According to r²SCAN+rVV10, CH2F2 adsorbed on bare Ir(111) (coverage 0.98 per nm², intact) has a shortest nonbonded F···Ir distance between adsorbate F and surface Ir of 3.02 Å, a largest change in C–H bond distance upon adsorption of 0.004 Å and a largest change in C–F bond distance upon adsorption of 0.004 Å.